ScNiC2 in P4/nmm / r2SCAN / resistivity at 300 K: 32.8 μΩ cm
MgSn3Sb4 in Pm-3m / r2SCAN / resistivity at 300 K: 49.8 μΩ cm
Na3CaAg8 in R3m / r2SCAN / resistivity at 300 K: 8.3 μΩ cm
PbW2O6 in Fm-3m / r2SCAN / resistivity at 300 K: 10.0 μΩ cm
ScV2MoC3H in R3m / r2SCAN / resistivity at 300 K: 86.4 μΩ cm
AlB2-type TiB2 in P6/mmm / PBEsol / resistivity at 300 K: 6.4 μΩ cm [expt.: resistivity = 9 μΩ cm (298 K)]
Ti2MoC2N in P6_3/mmc / r2SCAN / resistivity at 300 K: 85.8 μΩ cm
FeRh3Be16Al4 in P-43m / r2SCAN / resistivity at 300 K: 24.2 μΩ cm
K2Ag2Au in Immm / r2SCAN / resistivity at 300 K: 15.1 μΩ cm
Mg3B4O in R-3m / PBEsol / resistivity at 300 K: 14.9 μΩ cm
ScZr4B6C2 in R-3m / r2SCAN / resistivity at 300 K: 13.4 μΩ cm
Ti5Cd4C3 in R-3m / r2SCAN / resistivity at 300 K: 16.8 μΩ cm
Ni3PdSi4 in Pm / r2SCAN / resistivity at 300 K: 12.6 μΩ cm
ScTiBe10 in P6/mmm / r2SCAN / resistivity at 300 K: 21.6 μΩ cm
Hf3BSe2 in P6_3/mmc / r2SCAN / resistivity at 300 K: 21.4 μΩ cm
AlB2-type DyGa2 / r2SCAN / resistivity at 300 K: 29.2 μΩ cm